First-principles data

amorphous InGaO_x (In/Ga = 1/1), O atom (neighbours Ga at 1.83 Å (which has 4 O), Ga at 1.86 Å (4 O), Ga at 1.96 Å (5 O)), defect-free, quenched sample 3, 1 eV broadening, energy scale calibrated to ZnO's measured peak
functional: r2SCAN with half a core hole
remark: not checked against measurements; a learned potential made the glass
peak cross-section of the O K-edge absorption (1st of 3 peaks): 1.49 Mb
peak cross-section of the O K-edge absorption (2nd of 3 peaks): 0.58 Mb
peak cross-section of the O K-edge absorption (3rd of 3 peaks): 0.39 Mb

TaCl₃(ads) on TaSi₂(10-12) with Si termination
functional: optB88-vdW//rev-vdW-DF2
remark: the same calculation in rev-vdW-DF2 missed its lab check on binding energies; the surface itself rearranges
harmonic free energy of adsorption at 10 Pa (200 °C): -2.78 eV
harmonic free energy of adsorption at 10 Pa (300 °C): -2.50 eV
harmonic free energy of adsorption at 10 Pa (400 °C): -2.23 eV

an isolated pair of neutral Se and Bi atoms, lowest electronic state found
functional: scalar-relativistic r2SCAN
highest occupied orbital energy (1.4 Å apart): -2.90 eV
highest occupied orbital energy (1.5 Å apart): -3.04 eV
highest occupied orbital energy (1.6 Å apart): -3.18 eV
highest occupied orbital energy (1.8 Å apart): -3.52 eV
highest occupied orbital energy (2 Å apart): -3.88 eV
highest occupied orbital energy (2.2 Å apart): -4.25 eV

monoclinic ZrO2 (P21/c), Li on Zr's site, net spin 1 μB at charge 0 and 0 μB at charge -1
functional: DD-r2SCAN + one-dimensional multiphonon theory with HSE06 coupling
remark: the host also self-traps holes; from an extrapolated curve; near or past the s-wave limit, so it only shows fast capture; such values missed their lab check badly, and real capture can be far faster
direct multiphonon capture cross-section at 300 K (hole capture at charge -1): 3e-13 cm²

substitutional N at the O site with added H near the interface between amorphous Al₂O₃ and bixbyite In₂O₃(001), 7.2 Å into the bixbyite In2O3 from interface 1
functional: HSE06
remark: one site in one model; the passivant doesn't stay bonded at the defect
net spin moment (charge state +2): 0.00 μB

interstitially incorporated Na in amorphous ZrSiO₄, Fermi level at mid-gap
functional: r2SCAN
remark: not checked against measurements; a learned potential made the glass
most stable charge state: 1 e

the reaction (Cp)* → CHCHCHCHCH* on Rh(111) precovered with 3.0 I per nm², 1.01 nm² cell
functional: RPBE//rev-vdW-DF2
remark: not checked against measurements
reaction energy (each species adsorbed separately): 0.65 eV

hafnia (HfO₂) (No. 29), N-for-O substitution next to a F-for-O substitution, in its lowest form at each charge
functional: HSE06
remark: not checked against measurements
lowest principal value of the elastic dipole (positive if it expands the crystal) (charge -2, Fermi level at the valence band top): 2.2 eV
middle principal value of the elastic dipole (positive if it expands the crystal) (charge -2, Fermi level at the valence band top): 10.3 eV
highest principal value of the elastic dipole (positive if it expands the crystal) (charge -2, Fermi level at the valence band top): 21.3 eV

BCl3 adsorbed on Co(0001)
functional: detailed balance with unit sticking on optB88-vdW//rev-vdW-DF2
remark: the same calculation in rev-vdW-DF2 missed its lab check on binding energies
log10 of the desorption rate constant in s⁻¹ (200 °C): 3.6
log10 of the desorption rate constant in s⁻¹ (300 °C): 5.7
log10 of the desorption rate constant in s⁻¹ (400 °C): 7.1

amorphous In-Ga-Zn-O (In:Ga:Zn = 3:1:2), O atom (bonded to 2 In, 1 Ga and 1 Zn; 2.79 Å from the defect) at interstitial H (charge -1; as H on metal; nearest metals In at 1.8 Å, In at 2.1 Å, Zn at 2.6 Å, Ga at 3.1 Å and In at 3.2 Å)
functional: r2SCAN
remark: such values missed their lab check; a learned potential made the glass; usually not the lowest form at this charge
quadrupole coupling C_Q of ¹⁷O: -2.17 MHz
field-gradient asymmetry η: 0.33

wurtzite AlN with Zn on 4.17% of the cation sites and Ti on 4.17% of the cation sites, stress-free, one quasi-random Al44Zn2Ti2N48 cell
functional: HSE06
remark: the same calculation in r2SCAN+rVV10 missed its lab check
optical permittivity perpendicular to c: 4.32
optical permittivity along c: 4.54

HfF₄(100) surface, reaction Hf* + 4 F* + Si(CH3)3(OCH3)(g) → Hf vacancy + HfF3(OCH3)(g) + SiF(CH3)3(g) at a top Hf atom (originally bonded to 6 F), 1.52 nm² cell
functional: r2SCAN+rVV10
remark: this method missed its lab check on which materials etch
overall reaction energy per atom removed: 3.46 eV

the aqueous cleavage of the Si-Si bond of Si(OH)3-SiH3 (a cluster model of silicon) by OH⁻, 4 further explicit waters, etchant at 1 mol/L, associative path
functional: B3LYP-D4/C-PCM
remark: this method missed its lab check
Gibbs energy rise at 25 °C (between the two points that set ωB97M-V's barrier): 69.6 kJ/mol

an isolated pair of neutral N and Pb atoms, lowest electronic state found, relative to the separate atoms
functional: scalar-relativistic MP2
remark: not checked against measurements
interaction energy (0.7 Å apart): 303.0 eV

the gas-phase reaction Be(OEt)2 → Be(OH)(OEt) + C2H4
functional: transition-state theory on r2SCAN-D4//PBE0-D3(BJ)
remark: not checked against measurements
log10 of the high-pressure rate constant in s⁻¹ (200 °C): -14.7
log10 of the high-pressure rate constant in s⁻¹ (300 °C): -9.7
log10 of the high-pressure rate constant in s⁻¹ (400 °C): -6.2

AlF(CH₃CH(CH₂)CH₃)2 adsorbed on the Al termination of γ-TiAl(110)
functional: detailed balance with unit sticking on rev-vdW-DF2
remark: this method missed its lab check on binding energies
log10 of the desorption rate constant in s⁻¹ (200 °C): 1.4
log10 of the desorption rate constant in s⁻¹ (300 °C): 4.4
log10 of the desorption rate constant in s⁻¹ (400 °C): 6.5